Computed values

According to r2SCAN+rVV10, a free-standing ZrO2 slab (parent phase: polar orthorhombic Pca21, orientation: (011), cation layers: 12) (polar axis c, bare) (remark: not checked against measurements; it may have no barrier to the lower form; only metastable) has a distance between cation planes 7 and 8, counting from the positively polarised side of 1.758 Å, a distance between cation planes 8 and 9, counting from the positively polarised side of 1.877 Å, a distance between cation planes 9 and 10, counting from the positively polarised side of 1.689 Å, a distance between cation planes 10 and 11, counting from the positively polarised side of 1.999 Å and a distance between cation planes 11 and 12, counting from the positively polarised side of 1.488 Å.